r2SCAN run on orthorhombic MnPt₃O₆ (100) (Cmmm), top layer a half-occupied layer of Pt, then 2 O finished: offset of occupied surface levels above the VB edge = 0.21 eV, mean in-plane tensile surface stress = -0.4 N/m
r2SCAN run on trigonal ScMgPd₂Ga₂ (0001) (P-3m1), top layer a half-occupied layer of Mg, then PdGa finished: mean in-plane tensile surface stress = 0.2 N/m